First-principles data

According to hybrid DFT (HSE06), AlCdAgTe3 (Cm) (+1.6% biaxial strain in the (001) plane, other dimensions held) has a theoretical smallest direct gap of 1.208 eV, an energy relative to the unstrained cell of 4.662 meV/atom and a mean in-plane stress, positive in tension of 1.418 GPa.

At the B3PW91 level, MgHg2STe2 (I-4m2) shows a theoretical smallest direct gap of 1.260 eV.